NH$_{3}$ adsorbed on Al-terminated γ-TiAl(110), A = 1.37 nm² / rev-vdW-DF2 (remark: the program warned about an electronic state) / work function (6.6 per nm²): 2.15 eV / mean Bader charge per adsorbate (6.6 per nm²): -0.20 e
gaseous GaCl2Br⁺, doublet, cation of: bromodichlorogallium / ωB97X-D3(BJ) / Hirshfeld charge on the Ga atom: 0.66 e / least positive Hirshfeld charge on one Cl atom: -0.01 e / most positive Hirshfeld charge on one Cl atom: 0.06 e / Hirshfeld charge on the Br atom: 0.29 e / Hirshfeld spin population on the Ga atom: 0.01 / lowest Hirshfeld spin population on one Cl atom: 0.00
SiCl3F adsorbed on Si-terminated C49-TiSi2(021) (axes a < c < b) / r2SCAN+rVV10//rev-vdW-DF2 (remark: the same calculation in rev-vdW-DF2 missed its lab check on binding energies) / harmonic free energy of adsorption at 10 Pa (200 °C): 0.86 eV / harmonic free energy of adsorption at 10 Pa (300 °C): 1.10 eV / harmonic free energy of adsorption at 10 Pa (400 °C): 1.33 eV
gaseous Ru(C2H4)(CO)2, name: dicarbonyl(ethylene)ruthenium / ωB97M-V//ωB97X-D3(BJ) / Ru 4d share of the orbital emptied by vertical ionization: 78 % / C 2p share of the orbital emptied by vertical ionization: 11 % / O 2p share of the orbital emptied by vertical ionization: 8 % / root-mean-square radius of the orbital emptied by vertical ionization: 1.4 Å
reaction W(CO)$_{5}$(g) + e⁻ → W(CO)$_{4}$(g) + CO⁺(g) + 2e⁻ / PBE0-D3(BJ)//ωB97X-D3(BJ) (remark: not checked against measurements) / thermochemical threshold energy at 0 K: 16.00 eV
vacancy-compensated Gd-doped Hf$_{0.5}$Zr$_{0.5}$O$_{2}$ (monoclinic, P21/c) with 6.25% Gd on cation sites and 1.56% vacancies on O sites, epitaxial constraint: polar phase (111), biaxial strain +2%, orientation of lowest energy for this phase, 1 SQS, Hf$_{15}$Zr$_{15}$Gd$_{2}$O$_{63}$ / r2SCAN+rVV10 / mean Bader charge of Gd: 2.20 e / mean Bader charge of Hf: 2.71 e / mean Bader charge of Zr: 2.67 e / mean Bader charge of O: -1.35 e
gaseous CH2Br2 / PBE0-D3(BJ) / C-H distance (centre to ligand): 1.083 Å / C-Br distance (centre to ligand): 1.920 Å / intrinsic atomic orbital charge on the central C: -0.43 e / Bader charge on the central C: -0.01 e
rutile GeO$_{2}$, zinc replacing germanium (Zn$_\text{Ge}$) / DFT-r2SCAN / unpaired electrons (charge -1): 1 / unpaired electrons (charge -2): 0.0
gas-phase dissociation Al(iPr)Cl⁻ → Al(iPr) + Cl⁻ / ωB97M-V//ωB97X-D3(BJ) (remark: not checked against measurements) / dissociation energy at 0 K: 1.65 eV
the gas-phase ion-pair formation e⁻ + SF5Br → SF4Br⁺ (as loosely held pieces) + F⁻ + e⁻ / PBE0-D3(BJ)//ωB97X-D3(BJ) (remark: not checked against measurements) / thermochemical threshold energy at 0 K: 9.69 eV
titanium nitride (TiN) in #225, vacancies created by randomly removing Ti atoms, 12.0 defects per 100 lattice sites, i.e. 24% of the Ti sublattice / DFT-PBEsol / shortest distance from Ti to the nearest Ti: 2.73 Å / shortest distance from Ti to the nearest N: 1.76 Å / shortest distance from N to the nearest N: 2.65 Å
MoO$_{2}$I$_{2}$ adsorbed on the Si-terminated (112) surface of tetragonal MoSi$_{2}$ / detailed balance with unit sticking on rev-vdW-DF2 (remark: this method missed its lab check on binding energies; the surface itself rearranges; some starts fell apart, so it may be short-lived) / log10 of the desorption rate constant in s⁻¹ (200 °C): -15.6 / log10 of the desorption rate constant in s⁻¹ (300 °C): -9.7 / log10 of the desorption rate constant in s⁻¹ (400 °C): -5.6
antipolar orthorhombic (Pbca) Hf0.5Zr0.5O2 with Ga on 6.25% of the cation sites and compensating vacancies on 1.56% of the O sites, clamped to the polar phase's (001) plane at -3% biaxial strain, in its own lowest orientation, one quasi-random Hf15Zr15Ga2O63 cell / r2SCAN+rVV10 (remark: not checked against measurements) / shortest edge of the pseudocubic cell: 4.876 Å / middle edge of the pseudocubic cell: 5.086 Å / longest edge of the pseudocubic cell: 5.266 Å
one Pd atom on free-standing pristine monolayer 1H-TaS2, where it lands, in a periodic sheet of 48 atoms / rev-vdW-DF2 / work function (on the atom's side): 5.70 eV
dried amorphous SiO2, with strained, exposed Si and 1.4 free OH per nm², surface O atom (bonded to Si, and to Hf of the adsorbate; 0.2 Å below the adsorbate-free surface's top heavy atom; one of 2 alike) beside reacted HfF4 (split into F2Hf (on O) and 2 × F (on Si)), coverage 0.69 per nm² / r2SCAN ΔSCF on r2SCAN+rVV10 geometries (remark: its lab check passed, but had no case like this; one small patch, and a learned potential made the glass; the surface is metastable, as it has a lower form; other products may be lower) / core-level O 1s binding energy (from the vacuum level of the adsorbate-free surface, calibrated to one measured line): 537.17 eV / core-level O 1s binding-energy shift (relative to the substrate's own line): -0.99 eV / initial-state part of the O 1s shift (relative to the substrate's own line): -0.69 eV / final-state (screening) part of the O 1s shift (relative to the substrate's own line): -0.30 eV
otherwise H-covered Ge(110), reaction Si4H10(g) → Si2H5* + Si2H5* (dissociative adsorption) at two bonded surface atoms (bare Ge and bare Ge), 1.36 nm² cell / transition-state theory on r2SCAN+rVV10 (remark: this method missed its lab check on barriers) / log10 of the rate constant of crossing the barrier in s⁻¹ (from the adsorbed state, 300 °C): 5.8 / log10 of the rate constant of crossing the barrier in s⁻¹ (from the adsorbed state, 400 °C): 6.8 / log10 of the rate constant of crossing the barrier in s⁻¹ (from the adsorbed state, 500 °C): 7.6